Simulation summary

crystal & symmetry & system & lab value & theory & remark & result \\
\hline
Ta2O5 & Pmmn, No. 59 & -1.6% equibiaxial strain in (100) & unstrained Ta2O5 (phase not stated): band gap 3.9 eV & r2SCAN+rVV10 & - & computed band gap 2.7 eV \\
Ge2S3Te & P3m1 & on the lattice of Hf2S3Te & - & r2SCAN+rVV10 & - & density of states within about 0.2 eV of the Fermi level 0.311 states/eV per atom \\
HfZr2CN2 & Imm2, No. 44 & - & - & PET-OMAD-S (machine-learned potential) & - & energy of formation -1.7 eV/atom \\
SiBr3 & R-3 & at 3 GPa & - & HSE06+D3 & - & lowest optical phonon at the zone centre (negative if imaginary) 36.85 cm⁻¹ \\
Ga2B3P5 & Imm2, No. 44 & - & - & TASK & - & mean electron mass 0.30 m_e \\
AgGa3As2S2 & P-4m2 & - & - & v2-sregTM & - & hole mass (harmonic mean over directions) 0.193 m_e \\
Ba2MnTeO6 & Fm-3m, No. 225 & - & - & DFT-PBEsol & not the ground state & lowest optical phonon at the zone centre (negative if imaginary) 104.3 cm⁻¹ \\
V3Ta2WC6 & P4mm, No. 99 & - & - & SevenNet-0 (machine-learned potential) & - & shear modulus (Hill average) 59.66 GPa; Young's modulus (Hill average) 168.9 GPa; elastic constant C11 414.6 GPa; elastic constant C12 331.6 GPa; elastic constant C13 248.6 GPa; elastic constant C33 514.8 GPa \\
BrCl & Cmcm & +0.5% biaxial strain in the (100) plane & - & r2SCAN+D3(BJ) & doubtful: it relaxed to a cell whose proportions differ from the given one's by over 8% & lowest optical phonon at the zone centre (negative if imaginary) 21.58 cm⁻¹ \\
BaIrRhO6 & P312, No. 149 & +1% strain along [0001], no Poisson relaxation & - & DFT (r2SCAN) & - & mean distance to the nearest neighbour 2.019 Å; shortest distance from Ir to its first shell of neighbours 1.929 Å; longest distance from Ir to its first shell of neighbours 1.929 Å \\
NiRh2Zn3 & P4/mmm & - & - & BEEF-vdW & - & density of states within about 0.2 eV of the Fermi level 0.505 states/eV per atom \\
Mg3ZnO4 & P-43m, No. 215 & - & - & DFT-PBEsol & - & density 3.533 g/cm³; mean distance to the nearest neighbour 1.974 Å; lattice constant a 4.564 Å; mean distance from Zn to its 4 nearest neighbours 1.990 Å; mean distance from Mg to its 4 nearest neighbours 1.972 Å \\
AuCu & P-6m2, No. 187 & - & - & AM05 & - & density of states within about 0.2 eV of the Fermi level 0.312 states/eV per atom; mean Fermi velocity 10.93 10⁵ m/s \\
FrBe2BO3F2 & R32 & +2% biaxial strain in the (0001) plane & - & DD-r2SCANH & - & computed smallest direct gap 10.06 eV \\
MoI6 & R-3, No. 148 & at 8 GPa & - & r2SCAN+rVV10 & - & volume 29 Å³/atom \\
CoSF & P3m1 & - & - & hybrid DFT (HSE06) & - & computed smallest direct gap 3.349 eV \\